Simulation summary

orthorhombic BaRhIn2 [Cmcm]
functional: DFT (r2SCAN)
rms Fermi velocity √⟨v_F²⟩: 0.59 ×10⁶ m/s
ω_log: 9.4 meV
λ-weighted rms phonon frequency √⟨ω²⟩: 11 meV
λ⟨ω²⟩: 48 meV²
median phonon energy weighted by α²F(ω)/ω: 10 meV
maximum phonon energy: 20 meV

triclinic Rb4SnO4 [P-1], electrons in the conduction band
functional: HSE06 with spin–orbit coupling
Seebeck coefficient (1e+18 cm⁻³ doping, 300 K): -380 μV K⁻¹
Seebeck coefficient (1e+19 cm⁻³ doping, 300 K): -192 μV K⁻¹
Seebeck coefficient (1e+20 cm⁻³ doping, 300 K): -58 μV K⁻¹

orthorhombic CaTa2O6 [Pnma], Ta 4f XPS peak, reference: tantalum, in space group 229
functional: DFT (r2SCAN)
EB measured from E_VBM: 23.24 eV
core-level shift (CLS): 1.64 eV
core-level binding energy shift due to initial-state effects: -0.21 eV
final-state part of the XPS binding energy shift: 1.85 eV

CaCTeO5 [Pbca], at 300 K
functional: DFT (r2SCAN)
percentage ratio of third-order to harmonic forces under classical thermal sampling: 13
100 × τ_4ph⁻¹/τ_total⁻¹ for heat-carrying modes: 11
percentage of κ_lat carried by phonon coherences: 25

orthorhombic Sr2MgAsP [Cmc2_1]
functional: HSE06 with spin–orbit coupling
S_undoped(900 K): -443 μV K⁻¹

orthorhombic Cs2RuO4 [Pnma]
functional: DFT (r2SCAN)
remark: without LO-TO splitting
highest phonon wavenumber at q = 0 (without LO–TO splitting): 846 cm^-1

YScS3 [Pnma]
functional: DFT (r2SCAN)
constant-volume specific heat capacity at 298 K: 0.493 J g⁻¹ K⁻¹

orthorhombic InTaO4 [Pnc2]
functional: DFT (r2SCAN)
distance between the nearest tantalum and oxygen atoms: 1.90 Å
distance between the nearest indium and oxygen atoms: 2.11 Å

rhombohedral Ba3Ho4O9 [R32]
functional: DFT (r2SCAN)
wavenumber of the most intense infrared band: 244 cm^-1
absolute infrared intensity of the most intense band: 3249 km/mol
ΣI_IR: 12501 km/mol
highest polar longitudinal optical phonon frequency: 679 cm^-1

monoclinic BiCuO2 [C2/m], electrons in the conduction band
functional: HSE06 with spin–orbit coupling
maximum S²σ/τ at 300 K: 2.8 ×10¹⁰ W/(m K² s)
maximum S²σ/τ at 600 K: 7.7 ×10¹⁰ W/(m K² s)
maximum S²σ/τ at 900 K: 14 ×10¹⁰ W/(m K² s)

rhombohedral SrCaIn4O8 [R3m], T = 300 K
functional: DFT (r2SCAN)
κL along a: 5.8 W/(m K)
lattice thermal conductivity along [010]: 5.8 W/(m K)
lattice thermal conductivity along the c axis: 5.5 W/(m K)

TiBe [Pm-3m], holes
functional: HSE06 with spin–orbit coupling
maximum S²σ/τ at 300 K: 9.1 ×10¹⁰ W/(m K² s)
maximum S²σ/τ at 600 K: 22 ×10¹⁰ W/(m K² s)
maximum S²σ/τ at 900 K: 27 ×10¹⁰ W/(m K² s)

orthorhombic K2AgAs [Cmcm]
functional: r2SCAN+rVV10
remark: without LO-TO splitting
highest phonon wavenumber at q = 0 (without LO–TO splitting): 228 cm^-1

monoclinic C6H10CdCl4N2 [P2_1/c]
functional: r2SCAN+rVV10
rms vibrational amplitude of nitrogen along a single axis at T = 298 K: 0.170 Å
rms vibrational amplitude of hydrogen along a single axis at T = 298 K: 0.229 Å
rms vibrational amplitude of cadmium along a single axis at T = 298 K: 0.137 Å
rms vibrational amplitude of carbon along a single axis at T = 298 K: 0.161 Å
rms vibrational amplitude of chlorine along a single axis at T = 298 K: 0.166 Å

tetragonal LaRuGe [P4/nmm]
functional: DFT (r2SCAN)
a-axis resistivity at 300 K: 79 micro-ohm cm
resistivity ρc at T = 300 K: 54 micro-ohm cm

tetragonal Ba5Sb2O2 [P4/mmm], p-type carriers
functional: r2SCAN with spin–orbit coupling
remark: The undoped crystal's own electrons and holes change the coefficient by 10 μV/K or more up to 10¹⁸ per cm³ at 600 K and up to 10¹⁹ at 900 K, and the second set's often at heavier doping and lower temperature too. Those values hang on the gap, and on giving electrons and holes the same relaxation time. r2SCAN usually makes a gap too narrow. HSE06 gives these bands a gap of 0.68 eV
Seebeck coefficient (1e+18 cm⁻³ doping, 300 K): 330 μV K⁻¹
Seebeck coefficient (1e+19 cm⁻³ doping, 300 K): 156 μV K⁻¹
Seebeck coefficient (1e+20 cm⁻³ doping, 300 K): 69 μV K⁻¹
Seebeck coefficient (1e+21 cm⁻³ doping, 300 K): 20 μV K⁻¹

rhombohedral La3Mg2Sb3O14 [R-3m], electrons in the conduction band
functional: r2SCAN with spin–orbit coupling
Seebeck coefficient (1e+18 cm⁻³ doping, 900 K): -530 μV K⁻¹
Seebeck coefficient (1e+19 cm⁻³ doping, 900 K): -334 μV K⁻¹
Seebeck coefficient (1e+20 cm⁻³ doping, 900 K): -153 μV K⁻¹

orthorhombic Mg2GeSiN4 [Pmn2_1], T = 300 K
functional: DFT (r2SCAN)
frequency at 50% cumulative lattice thermal conductivity: 95 cm^-1
frequency at 90% cumulative lattice thermal conductivity: 200 cm^-1

monoclinic Bi14O20(SO4) [Cm]
functional: DFT (r2SCAN)
formation energy per atom: -1.34 eV/atom

monoclinic Ba3Ho2Cu2PtO10 [C2/m]
functional: r2SCAN and HSE06
wavenumber of the most intense infrared band: 569 cm^-1
absolute infrared intensity of the most intense band: 1891 km/mol
ΣI_IR: 10957 km/mol
highest polar longitudinal optical phonon frequency: 667 cm^-1

Ba3SnGe2O8 [P-3m1]
functional: DFT (r2SCAN)
remark: has imaginary modes; without LO-TO splitting
highest phonon wavenumber at q = 0 (without LO–TO splitting): 804 cm^-1

triclinic FeP4O11 [P-1]
functional: r2SCAN+U and HSE06
optical dielectric constant: 2.51
ionic part of the relative permittivity: 2.78
refr. index: 1.58
birefringence Δn: 0.013
optical reflectivity at photon energies below Eg: 0.051
electronic polarisability: 16.3 Å³ per formula unit

tetragonal BaNd2ZnO5 [I4/mcm], T = 600 K
functional: DFT (r2SCAN)
frequency at which the normalised accumulated lattice thermal conductivity for 100 nm crystallites reaches 50%: 64 cm^-1
frequency at which the normalised accumulated lattice thermal conductivity for 100 nm crystallites reaches 90%: 256 cm^-1

cubic Cu3PO4 [P-43m]
functional: HSE06 with spin–orbit coupling
intrinsic S at T = 600 K (DOS scattering model): -964 μV K⁻¹
intrinsic S at T = 900 K (DOS scattering model): -648 μV K⁻¹